Simulation summary

At the r2SCAN on HSE06 geometries level, Zn on Ga's site next to Zn on Ga's site in InGaZnO4 in P2/m (Ga and Zn ordered in rows, charge +1, spin 3/2, about Cs symmetry, nucleus: Zn with 4 O at 1.95 to 2.00 Å, part of the defect, 2.52 Å from the atom with the most spin) shows a CQ(⁶⁷Zn) of 6.90 MHz and an atomic spin population (Voronoi partitioning) of 0.029 electrons.

At the HSE06 hybrid DFT level, Ag on Zn's site in wurtzite ZnO in P63mc (charge 0, spin 1/2, about C3v symmetry, nucleus: Zn with 4 O at 1.96 to 2.00 Å, 3.26 Å from the atom with the most spin, mean of 3 alike) shows a CQ(⁶⁷Zn) of 8.62 MHz, a ηQ of 0.54, an atomic spin population (Voronoi partitioning) of 0.002 electrons, a s-orbital spin population in the atom's PAW sphere of -0.002 electrons, a p contribution to the site's PAW-sphere spin magnetisation of -0.002 electrons and an integrated d spin density inside the atomic PAW sphere of 0.005 electrons.